{"compound": "Zn/Ag(100), single adatom at a close-packed step", "method": "r²SCAN+rVV10", "distance to the nearest Ag atom at the step's foot [Å]": 2.60, "Bader partial charge at the base of the step [e]": 0.21, "absolute Hirshfeld spin moment at the foot of the step [μB]": 0.00}